Crystal, Case, Theory, Remark, Result
wurtzite ZnO with Mg on 50% of the cation sites, "(0001) film at +3% biaxial strain, one quasi-random Zn24Mg24O48 cell, single domain", PBEsol, not checked against measurements, elastic constant C11 185 GPa; elastic constant C12 102 GPa; elastic constant C13 101 GPa; elastic constant C33 87 GPa; elastic constant C44 54 GPa
wurtzite Zn0.67Mg0.33O with uncompensated vacancies on 6.25% of the O sites, "stress-free, one quasi-random Zn32Mg16O45 cell, single domain", LDA, not checked against measurements, elastic constant C11 203 GPa; elastic constant C12 114 GPa; elastic constant C13 101 GPa; elastic constant C33 186 GPa; elastic constant C44 45 GPa
magnesium-doped wurtzite ZnO (66.7% of cation sites), "(0001) film, εxx = εyy = 0%, single SQS cell (Mg32Zn16O48), single ferroelectric domain", LDA, not checked against measurements, elastic constant C11 208 GPa; elastic constant C12 119 GPa; elastic constant C13 108 GPa; elastic constant C33 166 GPa; elastic constant C44 50 GPa
Hf0.5Zr0.5O2 in the polar orthorhombic Pca2_1 phase, "(101) film, -2% biaxial strain, Hf16Zr16O64 SQS cell, single domain, axis 1 = long axis, axis 3 ∥ P (fluorite reference)", LDA, not checked against measurements, elastic constant C11 455 GPa; elastic constant C22 395 GPa; elastic constant C33 386 GPa; elastic constant C23 142 GPa; elastic constant C13 150 GPa; elastic constant C12 202 GPa
Ca-substituted polar orthorhombic HfO2 with Ca on 9.38% of cation sites and 4.69% of the O sites vacant to compensate it, "fully relaxed (zero stress), one Hf29Ca3O61 SQS realization, single ferroelectric domain, Voigt axes 1 ∥ long lattice vector and 3 ∥ P counted from fluorite", PBEsol, not checked against measurements; the polar phase is strongly distorted; a more distorted form of the stress-free polar phase is lower, elastic constant C11 303 GPa; elastic constant C22 372 GPa; elastic constant C33 379 GPa; elastic constant C23 129 GPa; elastic constant C13 108 GPa; elastic constant C12 127 GPa
polar orthorhombic (Pca21) HfO2 with Ti on 6.25% of the cation sites, "(001) film at +1% biaxial strain, one quasi-random Hf30Ti2O64 cell, single domain, axis 1 the long one and 3 along the polarization as counted from fluorite", r²SCAN+rVV10, not checked against measurements, elastic constant C11 285 GPa; elastic constant C22 386 GPa; elastic constant C33 377 GPa; elastic constant C23 109 GPa; elastic constant C13 68 GPa; elastic constant C12 89 GPa
ZrO2 in the polar orthorhombic Pca2_1 phase, "coherently strained (011) film, +1% biaxial, single ferroelectric domain, 1-axis long, 3-axis parallel to the fluorite-referenced polarization", PBEsol, not checked against measurements, elastic constant C11 329 GPa; elastic constant C22 360 GPa; elastic constant C33 355 GPa; elastic constant C23 117 GPa; elastic constant C13 96 GPa; elastic constant C12 126 GPa
Ni-substituted polar orthorhombic Hf0.5Zr0.5O2 with Ni on 9.38% of cation sites and 4.69% of the O sites vacant to compensate it, "fully relaxed (zero stress), one Zr15Hf14Ni3O61 SQS realization, single ferroelectric domain, Voigt axes 1 ∥ long lattice vector and 3 ∥ P counted from fluorite", r2SCAN, not checked against measurements, elastic constant C11 324 GPa; elastic constant C22 351 GPa; elastic constant C33 353 GPa; elastic constant C23 118 GPa; elastic constant C13 103 GPa; elastic constant C12 130 GPa
Ce-alloyed polar Pca2₁ ZrO2 with Ce on 6.25% of cation sites, "fully relaxed (zero stress), one Zr30Ce2O64 SQS realization, single ferroelectric domain, Voigt axes 1 ∥ long lattice vector and 3 ∥ P counted from fluorite", PBEsol, not checked against measurements, elastic constant C11 353 GPa; elastic constant C22 370 GPa; elastic constant C33 358 GPa; elastic constant C23 128 GPa; elastic constant C13 114 GPa; elastic constant C12 145 GPa
orthorhombic Pca2_1 HfO2:Al (6.25% of cation sites) with compensating vacancies on 1.56% and additional uncompensated vacancies on 3.12% of the O sites, "fully relaxed (zero stress), one Hf30Al2O61 SQS realization, single ferroelectric domain, Voigt axes 1 ∥ long lattice vector and 3 ∥ P counted from fluorite", LDA, not checked against measurements, elastic constant C11 394 GPa; elastic constant C22 392 GPa; elastic constant C33 388 GPa; elastic constant C23 140 GPa; elastic constant C13 132 GPa; elastic constant C12 162 GPa
polar orthorhombic (Pca21) Hf0.5Zr0.5O2 with Ga on 6.25% of the cation sites and Ta on 6.25% of the cation sites, "stress-free, one quasi-random Hf14Zr14Ga2Ta2O64 cell, single domain, axis 1 the long one and 3 along the polarization as counted from fluorite", LDA, not checked against measurements, elastic constant C11 379 GPa; elastic constant C22 391 GPa; elastic constant C33 387 GPa; elastic constant C23 134 GPa; elastic constant C13 118 GPa; elastic constant C12 150 GPa
wurtzite GaN with 12.5% Mg and 12.5% Ti on the cation sublattice, "no applied stress, one SQS realization with cell contents Ga36Mg6Ti6N48, uniformly poled (one domain)", PBEsol, not checked against measurements, elastic constant C11 297 GPa; elastic constant C12 128 GPa; elastic constant C13 104 GPa; elastic constant C33 292 GPa; elastic constant C44 78 GPa
wurtzite ZnO with Na on 4.17% of the cation sites and compensating vacancies on 2.08% of the O sites, "no applied stress, one SQS realization with cell contents Zn46Na2O47, uniformly poled (one domain)", LDA, not checked against measurements, elastic constant C11 201 GPa; elastic constant C12 127 GPa; elastic constant C13 112 GPa; elastic constant C33 208 GPa; elastic constant C44 34 GPa
wurtzite Ga0.75Sc0.25N with Al on 33.3% of the cation sites, "stress-free, one quasi-random Ga20Al16Sc12N48 cell, single domain", PBEsol, not checked against measurements, elastic constant C11 297 GPa; elastic constant C12 141 GPa; elastic constant C13 120 GPa; elastic constant C33 246 GPa; elastic constant C44 84 GPa
Ca-substituted polar orthorhombic Hf0.25Zr0.75O2 with Ca on 3.12% of cation sites and 1.56% of the O sites vacant to compensate it, "fully relaxed (zero stress), one Zr24Hf7CaO63 SQS realization, single ferroelectric domain, Voigt axes 1 ∥ long lattice vector and 3 ∥ P counted from fluorite", r2SCAN, not checked against measurements, elastic constant C11 349 GPa; elastic constant C22 379 GPa; elastic constant C33 379 GPa; elastic constant C23 126 GPa; elastic constant C13 106 GPa; elastic constant C12 136 GPa
polar orthorhombic (Pca21) ZrO2 with Si on 6.25% of the cation sites and uncompensated vacancies on 3.12% of the O sites, "stress-free, one quasi-random Zr30Si2O62 cell, single domain, axis 1 the long one and 3 along the polarization as counted from fluorite", r2SCAN, not checked against measurements, elastic constant C11 309 GPa; elastic constant C22 368 GPa; elastic constant C33 373 GPa; elastic constant C23 129 GPa; elastic constant C13 100 GPa; elastic constant C12 120 GPa
Pca2_1 Hf0.5Zr0.5O2:Ge with 3.12% Ge on the cation sublattice and 1.56% uncompensated O vacancies on the O sublattice, "fully relaxed (zero stress), one Zr16Hf15GeO63 SQS realization, single ferroelectric domain, Voigt axes 1 ∥ long lattice vector and 3 ∥ P counted from fluorite", LDA, not checked against measurements, elastic constant C11 392 GPa; elastic constant C22 377 GPa; elastic constant C33 368 GPa; elastic constant C23 126 GPa; elastic constant C13 122 GPa; elastic constant C12 155 GPa
boron-doped wurtzite AlN (4.17% of cation sites), "(0001) film, εxx = εyy = +2%, single SQS cell (Al46B2N48), single ferroelectric domain", LDA, not checked against measurements, elastic constant C11 367 GPa; elastic constant C12 117 GPa; elastic constant C13 113 GPa; elastic constant C33 317 GPa; elastic constant C44 125 GPa
wurtzite Ga0.75Sc0.25N with B on 2.08% of the cation sites, "stress-free, one quasi-random Ga35Sc12BN48 cell, single domain", r2SCAN, not checked against measurements, elastic constant C11 302 GPa; elastic constant C12 140 GPa; elastic constant C13 119 GPa; elastic constant C33 268 GPa; elastic constant C44 83 GPa
beryllium-doped wurtzite ZnO (8.33% of cation sites), "(0001) film, εxx = εyy = -1%, single SQS cell (Zn44Be4O48), single ferroelectric domain", PBEsol, not checked against measurements, elastic constant C11 215 GPa; elastic constant C12 129 GPa; elastic constant C13 114 GPa; elastic constant C33 246 GPa; elastic constant C44 38 GPa
wurtzite AlN with Zn on 8.33% of the cation sites and Ti on 8.33% of the cation sites, "(0001) film at -3% biaxial strain, one quasi-random Al40Zn4Ti4N48 cell, single domain", LDA, not checked against measurements, elastic constant C11 409 GPa; elastic constant C12 187 GPa; elastic constant C13 131 GPa; elastic constant C33 408 GPa; elastic constant C44 88 GPa
Gd-substituted polar orthorhombic Hf0.5Zr0.5O2 with Gd on 6.25% of cation sites and 1.56% of the O sites vacant to compensate it, "(111) film, +3% biaxial strain, Hf15Zr15Gd2O63 SQS cell, single domain, axis 1 = long axis, axis 3 ∥ P (fluorite reference)", LDA, not checked against measurements, elastic constant C11 291 GPa; elastic constant C22 357 GPa; elastic constant C33 358 GPa; elastic constant C23 106 GPa; elastic constant C13 83 GPa; elastic constant C12 100 GPa
polar Pca2₁ ZrO2 with cation-site fractions of 6.25% Al and 6.25% Ta, "fully relaxed (zero stress), one Zr28Al2Ta2O64 SQS realization, single ferroelectric domain, Voigt axes 1 ∥ long lattice vector and 3 ∥ P counted from fluorite", HSE06, not checked against measurements, elastic constant C11 265 GPa; elastic constant C22 386 GPa; elastic constant C33 388 GPa; elastic constant C23 126 GPa; elastic constant C13 67 GPa; elastic constant C12 100 GPa
o-HfO2 (Pca21) with 12.5 cation % Al filled layer by layer into adjacent cation planes stacked along [001] and compensating vacancies at 3.12% of the O positions, "fully relaxed Hf28Al4O62 supercell, single-domain, x_1 along the long axis and x_3 along P, with P referenced to fluorite", HSE06, not checked against measurements, elastic constant C11 238 GPa; elastic constant C22 376 GPa; elastic constant C33 375 GPa; elastic constant C23 118 GPa; elastic constant C13 51 GPa; elastic constant C12 95 GPa
Y-substituted polar orthorhombic Hf0.5Zr0.5O2 with Y on 12.5% of cation sites and 3.12% of the O sites vacant to compensate it, "(001) film, 0% biaxial strain, Hf14Zr14Y4O62 SQS cell, single domain, axis 1 = long axis, axis 3 ∥ P (fluorite reference)", LDA, not checked against measurements, elastic constant C11 358 GPa; elastic constant C22 392 GPa; elastic constant C33 395 GPa; elastic constant C23 142 GPa; elastic constant C13 134 GPa; elastic constant C12 159 GPa
polar orthorhombic (Pca21) HfO2 with Mg on 3.12% of the cation sites and compensating vacancies on 1.56% of the O sites, "(001) film at -3% biaxial strain, one quasi-random Hf31MgO63 cell, single domain, axis 1 the long one and 3 along the polarization as counted from fluorite", PBEsol, not checked against measurements, elastic constant C11 462 GPa; elastic constant C22 393 GPa; elastic constant C33 431 GPa; elastic constant C23 163 GPa; elastic constant C13 151 GPa; elastic constant C12 217 GPa
wurtzite AlN with 8.33% Zn and 8.33% Zr on the cation sublattice, "(0001) film, εxx = εyy = -2%, single SQS cell (Al40Zn4Zr4N48), single ferroelectric domain", r2SCAN, not checked against measurements, elastic constant C11 387 GPa; elastic constant C12 166 GPa; elastic constant C13 119 GPa; elastic constant C33 373 GPa; elastic constant C44 95 GPa
indium-doped wurtzite Zn0.67Mg0.33O (8.33% of the cation sites) with 4.17% compensating cation vacancies, "no applied stress, one SQS realization with cell contents Zn26Mg16In4O48, uniformly poled (one domain)", r2SCAN, not checked against measurements, elastic constant C11 190 GPa; elastic constant C12 118 GPa; elastic constant C13 95 GPa; elastic constant C33 104 GPa; elastic constant C44 46 GPa
wurtzite Al0.75Sc0.25N with Zn on 2.08% of the cation sites and O on 2.08% of the anion sites, "stress-free, one quasi-random Al35Sc12ZnN47O cell, single domain", PBEsol, not checked against measurements, elastic constant C11 307 GPa; elastic constant C12 143 GPa; elastic constant C13 127 GPa; elastic constant C33 225 GPa; elastic constant C44 95 GPa
polar orthorhombic (Pca21) ZrO2 with Sc on 6.25% of the cation sites and compensating vacancies on 1.56% of the O sites, "stress-free, one quasi-random Zr30Sc2O63 cell, single domain, axis 1 the long one and 3 along the polarization as counted from fluorite", PBEsol, not checked against measurements, elastic constant C11 352 GPa; elastic constant C22 367 GPa; elastic constant C33 366 GPa; elastic constant C23 126 GPa; elastic constant C13 112 GPa; elastic constant C12 143 GPa
orthorhombic Pca2_1 HfO2:La (6.25% of cation sites) with compensating vacancies on 1.56% and additional uncompensated vacancies on 1.56% of the O sites, "fully relaxed (zero stress), one Hf30La2O62 SQS realization, single ferroelectric domain, Voigt axes 1 ∥ long lattice vector and 3 ∥ P counted from fluorite", PBEsol, "not checked against measurements; the gap is narrow, which makes responses unsure", elastic constant C11 352 GPa; elastic constant C22 359 GPa; elastic constant C33 355 GPa; elastic constant C23 121 GPa; elastic constant C13 110 GPa; elastic constant C12 139 GPa
gallium-doped wurtzite Al0.75Sc0.25N (33.3% of cation sites), "no applied stress, one SQS realization with cell contents Al20Ga16Sc12N48, uniformly poled (one domain)", LDA, not checked against measurements, elastic constant C11 316 GPa; elastic constant C12 150 GPa; elastic constant C13 130 GPa; elastic constant C33 256 GPa; elastic constant C44 90 GPa